{"compound": "ordered NiTe0.25S0.75", "space_group": "Pm, No. 6", "system": "-0.75% uniaxial deformation along [100]", "method": "hybrid DFT (HSE06)", "computed band-gap energy [eV]": 0.00}
{"compound": "RhLuF6", "space_group": "R-3, No. 148", "method": "PET-MAD-S 1.6+D3(BJ) (machine-learned potential)", "atomic volume [Å³/atom]": 13.8}